Computed values

1. α-cristobalite SiO2(101) with 2.4 OSiMe3 and 2.4 OH per nm², Cl atom (in Cl2Si; bonded to Si; one of 2 alike) of reacted SiCl2 (turned into CH3Cl2Si (with CH3 from the slab, on Si)), coverage 0.61 per nm²: PBEsol ΔSCF on r²SCAN+rVV10 geometries (remark: its lab check passed, but had no case like this; one of several forms of this termination; other products may be lower) Cl 2p3/2 BE (vs. E_vac of the adsorbate-free surface, one-point calibration to experiment) 204.25 eV
2. (OH + H)/AlN(10-10) at full coverage (one OH atop each surface Al, one H atop each surface N), band of the torsion of CH3 bonded to N (mixed with the skeletal bend at Hf bonded to three N and two O; 3 modes per cell) at the reacting site after the step O-H* + Hf(NMe2)4 → O-Hf(NMe2)3* + HNMe2, cell covering 0.9 square nanometres: r²SCAN+rVV10 (remark: noisy force constants; the product may have lower forms; less sure, as it couples to atoms that were held) assigned motion's contribution to the vibrational band 43 %
3. amorphous ternary oxide containing gallium and zinc in a mole ratio of 5 to 1, O atom (bonded to 2 Ga and 1 Zn at 1.82 to 2.03 Å), melt-quench model no. 8, without defects: HSE06 on r²SCAN geometries (remark: such values missed their lab check; a learned potential made the glass) ¹⁷O quadrupole coupling C_Q (eQV_zz/h) 5.98 MHz
4. bare Rh(111) surface, F atom (bonded to 3 Rh of the surface; one of 2 alike) of the adsorbed product of the step WF5* → WF4* + F* (earlier: WF6 dissociates at its bond to F), areal coverage of 1.01 per square nanometer: PBEsol ΔSCF on r²SCAN+rVV10 geometries (remark: its lab check passed, but had no case like this; the product may have lower forms) F 1s core-level binding energy (CLBE, Fermi-level reference, aligned to one measured peak) 682.81 eV
5. In diffusion along the Σ11 (113)[1-10] symmetric tilt grain boundary in fcc Ir: RPBE (remark: the same calculation in r2SCAN missed its lab check) E_seg relative to the most stable bulk Ir site (negative = bound) -0.46 eV
6. bare monoclinic HfO2(-111), surface Hf atom (bonded to 6 O, and to O of the adsorbate; 1.1 Å below the adsorbate-free surface's top heavy atom) beside reacted SOCl2 (split into ClOS (on Hf and O) and Cl (on Hf)), coverage 0.76 per nm²: r²SCAN ΔSCF on r²SCAN+rVV10 geometries (remark: its lab check passed, but had no case like this; other products may be lower; less sure for a transition metal in a compound) XPS chemical shift of Hf 4f7/2 from the substrate component 0.24 eV, initial-state contribution to the Hf 4f7/2 core-level shift relative to the substrate peak 0.16 eV, final-state (screening) contribution to the Hf 4f7/2 binding energy shift from the substrate line 0.08 eV
7. CoCp2 adsorbed on 4H-SiC(0001), with one H on each top Si atom, coverage 1.02 per nm², intact: rev-vdW-DF2//r²SCAN+rVV10 (remark: not checked against measurements; the gap nearly closes, so it's sensitive to the cell and method) adsorption energy (negative if bound) -0.36 eV
8. single adsorbed titanium atom on (0001)-oriented ruthenium strained 3% in biaxial tension: transition-state theory on r²SCAN+rVV10 (remark: not checked against measurements) per-path rate constant for hopping in the lowest-barrier direction at 25 °C 1e+06 s⁻¹, per-path rate constant for hopping in the lowest-barrier direction at 100 °C 2.3e+07 s⁻¹, per-path rate constant for hopping in the lowest-barrier direction at 250 °C 7.8e+08 s⁻¹, per-path rate constant for hopping in the lowest-barrier direction at 400 °C 5.6e+09 s⁻¹
9. diamond cubic Si (Fd-3m), indium–sulfur defect pair (In_Si–S_Si), lowest-energy configuration for each charge state: DFT-r2SCAN algebraically smallest eigenvalue of P_ij, the elastic dipole tensor, in the 0 charge state (positive if the crystal expands) 2.6 eV, intermediate eigenvalue of the elastic dipole tensor in charge state 0 (positive for lattice expansion) 7.7 eV, largest principal value of the elastic dipole tensor in charge state 0 (positive for lattice expansion) 7.7 eV
10. clean InN(11-20), reaction Mg(C5H5)2(g) → MgC5H5* + C5H5* (dissociative adsorption; MgC5H5 goes to the N atom and C5H5 to the In atom) at two top atoms that face each other across a trough (bare In and bare N), 1.40 nm² cell: transition-state theory on r²SCAN+rVV10 (remark: this method missed its lab check on barriers; a higher saddle may lie on the way; a lower path may exist; the saddle may be that of another motion) log10 of the rate constant in s⁻¹ from the adsorbed state at 400 °C 2.6, log10 of the rate constant in s⁻¹ from the adsorbed state at 550 °C 4.5, log10 of the rate constant in s⁻¹ from the adsorbed state at 700 °C 5.8
11. clean bixbyite In2O3(111), ligand transfer O* + PCl3 → O-PCl2* + Cl*, which hands Cl to a top In atom (originally bonded to 5 O), simulation cell with a 1.78 nm² cross-section parallel to the surface: r²SCAN+rVV10 (remark: the ligand ends on another atom; the product has a lower form) Cl-In distance in the product between the atoms that were meant to bond 4.21 Å, product-state length of the new P-O bond 1.58 Å
12. cyclo[CH2CH2CH2CHCH]* → cyclo[CH2CH2CHCHCH]* + H* step on NiSi(010) (mixed Ni/Si termination, axes b < a < c): harmonic transition-state theory on optB88-vdW//rev-vdW-DF2 (remark: the same calculation in rev-vdW-DF2 missed its lab check on barriers; the saddle has no imaginary mode on a rigid slab; the barrier may be too low, as DFT didn't follow the whole path) log10(k_1/s⁻¹), forward step, T = 200 °C 0.3, log10(k_1/s⁻¹), forward step, T = 300 °C 2.3, log10(k_1/s⁻¹), forward step, T = 400 °C 3.8, base-10 logarithm of the per-site reverse rate constant in s⁻¹ at 300 °C and unit coverages 4.8, log10 of the reaction probability per incident gas molecule at 300 °C -0.1
13. Ti_4/ML-WS2 (ML = monolayer), lowest-energy geometry found, no chemical reaction with the support: rev-vdW-DF2 (remark: the same calculation in r2SCAN+rVV10 missed its lab check; the intact adatom is only metastable; rests on an intact structure that is metastable against reacting with the surface) detachment energy of one atom to an isolated adatom 1.13 eV
14. amorphous In-Ga-Zn-O (In:Ga:Zn = 3:1:1), O atom (neighbours Zn at 2.01 Å (which has 4 O), In at 2.12 Å (5 O), In at 2.15 Å (5 O), In at 2.18 Å (5 O)), no defects, quench #6, broadening = 1 eV, energy calibrated to expt. ZnO peak: r²SCAN with a full core hole (remark: such values missed their lab check; a learned potential made the glass) O K-edge XANES onset energy at σ = 0.25 Mb 532.11 eV, intensity-weighted mean energy of the O K-edge absorption (528–548 eV) 538.42 eV, O K-edge XANES peak energy (peak 1 of 2) 534.1 eV, O K-edge XAS peak position (peak 2 of 2) 538.7 eV
15. hexagonal La2O3 (P-3m1), nitrogen-for-oxygen substitution (N_O), overall spin moment 0 μB when the defect charge is +5, 1 μB when it is +4: DFT-r2SCAN (remark: an unsure charge correction; such energies were too low in their lab check) vertical transition energy for radiative electron capture, initial charge state +5 2.57 eV
16. Si4O5N2/Si(001), Si dangling bond (backed by two N and one O) with added O (charge -1; 2.7 Å into the amorphous Si4O5N2 from the interface; nearest its centre are O at 0.8 Å, Si at 0.8 Å and N at 2.1 Å) in a stack: PBEsol on HSE06 geometries (remark: atoms' shifts narrowly missed their lab check; one small model of the interface) defect-induced initial-state Si 2p core-level shift for one atom 0.8 Å from the defect center -0.51 eV, initial-state N 1s core-level shift (CLS) in binding energy due to the defect for a single atom at 2.1 Å from its centre (lower in value of 2 inequivalent sites there) -0.66 eV, defect-induced N 1s XPS binding energy shift in the initial-state approximation for the one atom of the higher-valued of 2 types located 2.1 Å from the center of the defect -0.42 eV, defect-induced initial-state O 1s core-level shift for one atom 2.1 Å from the defect center -0.26 eV, defect-induced initial-state Si 2p core-level shift for one atom 2.3 Å from the defect center -0.73 eV, defect-induced initial-state O 1s core-level shift for one atom 2.6 Å from the defect center -1.08 eV
17. bare Al(111), surface Al atom (bonded to 8 Al, and to C of the adsorbate; 0.3 Å above the adsorbate-free surface's top heavy atom) beside intact adsorbed hexafluorobutadiene, coverage 0.91 per nm²: PBEsol ΔSCF on r²SCAN+rVV10 geometries (remark: its lab check passed, but had no case like this; at best metastable, as a reacted form is lower) Al 2p3/2 core-level binding energy (CLBE, Fermi-level reference, aligned to one measured peak) 72.59 eV, XPS chemical shift of Al 2p3/2 from the substrate component -0.05 eV
18. alpha-Al2O3 (R-3c), C on O's site next to N on O's site, charge +2, C1 symmetry, atom: the defect's C, with 1 N, 1 O and 3 Al as neighbours: DFT-r2SCAN largest wavenumber from the one-atom partial Hessian (rest of the lattice frozen) 898 1/cm, Einstein wavenumber along the intermediate principal axis (all other atoms fixed) 666 1/cm, Einstein-oscillator wavenumber ν̃_E for one atom vibrating along its axis of smallest force constant in an otherwise rigid lattice 574 1/cm
19. amorphous ternary oxide containing indium and gallium in a mole ratio of 1 to 2, Ga atom (bonded to 5 O; 3.96 Å from the defect) at an O vacancy holding two H (charge 0; as two H on metals; the missing O was bonded to 3 Ga; nearest metals Ga at 1.9 Å, Ga at 2.3 Å, Ga at 2.7 Å, Ga at 3.0 Å and Ga at 3.3 Å): HSE06 on r²SCAN geometries (remark: such values missed their lab check; a learned potential made the glass; includes a lasting rearrangement of the glass) C_Q(⁷¹Ga) -26.5 MHz
20. protonolysis reaction W(CH3O)3Cl2(g) + CH3OH(g) → W(CH3O)4Cl(g) + HCl(g): PBE0-D3(BJ)//ωB97X-D3(BJ) (remark: the same calculation in ωB97M-V missed its lab check on transition metals' reaction enthalpies; strong spin-orbit coupling is left out) enthalpy of reaction at 298 K 22.8 kJ/mol
21. hydroxylated wurtzite ZnO(0001), with 5.6 bridging OH per nm², ordered monolayer of the aminosilane C8H21NSi (O-H* + R-SiMe2(NMe2) → O-SiMe2R* + HNMe2, R = butyl), coverage 2.77 molecules nm⁻², 1 per surface cell: optB88-vdW on rev-vdW-DF2 geometries (remark: this kind of calculation missed its lab check; the polar slab has an unscreened field; such changes were mostly too negative) Φ_coated − Φ_uncoated (step in E_vac at zero band bending) 0.79 eV
22. monoclinic HfO2(010) sandwiched between TiN(001) electrodes, interstitial O (2.3 Å into the electrode from the electrode's outer plane; nearest its centre are O at 0.0 Å, Ti at 2.1 Å and Ti at 2.1 Å) in a stack: PBEsol on r²SCAN geometries (remark: atoms' shifts narrowly missed their lab check; one small model of the interface; the stack has a lower, rebuilt form; includes a wider rearrangement of the stack; atoms move off their sites) initial-state Ti 2p core-level shift (CLS) in binding energy due to the defect for a single atom at 2.1 Å from its centre (lower in value of 2 inequivalent sites there) 0.00 eV, defect-induced Ti 2p XPS binding energy shift in the initial-state approximation for the one atom of the higher-valued of 2 types located 2.1 Å from the center of the defect 0.15 eV, initial-state Ti 2p core-level shift (CLS) in binding energy due to the defect for a single atom at 2.2 Å from its centre (lower in value of 2 inequivalent sites there) -0.07 eV, defect-induced ΔE_B(Ti 2p) (initial state, averaged over 2 atoms 2.2 Å from the defect center, higher of 2 distinct values there) 0.10 eV, defect-induced initial-state N 1s core-level shift for one atom 2.5 Å from the defect center 0.66 eV, defect-induced initial-state Ti 2p core-level shift for one atom 2.8 Å from the defect center -0.07 eV
23. cubic RuSi (Pm-3m), under negative hydrostatic pressure: DFT-r2SCAN (remark: past the first instability in r2SCAN) relative volume change at 18% mean linear strain 64.3 %
24. reaction Al(N(CH3)2)I* → AlI* + N(CH3)2* on Al/Cu-terminated θ-CuAl2(101): rev-vdW-DF2 Al-N bond length in the transition state (breaking bond) 2.95 Å, absolute value of the transition-state imaginary frequency, frozen slab 34 1/cm, net charge on the adsorbate at the saddle point (Bader partitioning) -0.51 e, ΔZPE‡ (forward) -0.04 eV